DFT results

According to r2SCAN meta-GGA, an O dangling bond (backed by one Si) with added H near the interface of SiO2 on Si0.75Ge0.25(110) strained to Si (at a depth of 5.8 Å in amorphous SiO2 from interface 1) (remark: one site in one model; a lower structure may be missing; the same calculation in HSE06 missed its lab check) has an Eb vs. free H atom (EF = EV of Si0.75Ge0.25, positive when bound) of 4.49 eV, a H binding energy relative to the gas-phase atom (positive when bound, EF midway between the VBM and CBM of Si0.75Ge0.25) of 4.22 eV and an Eb vs. free H atom (EF = Ec of Si0.75Ge0.25, > 0 if bound) of 3.94 eV.
At the PBEsol ΔSCF on r2SCAN+rVV10 geometries level, a C atom (bonded to 3 H and Al, and to Ru of the surface) of intact adsorbed AlMe2(OiPr) on clean RuAl(110) slab (adsorbed at a surface density of 1.00 × 10¹⁴ per cm²) (remark: not checked against measurements; at best metastable, as a reacted form is lower) shows a binding-energy shift of the C 1s photoelectron peak, vacuum-referenced by adding the adsorbate-free surface's work function, relative to C attached to 3 H and one Al in gas-phase Me2AlOiPr of -1.15 eV.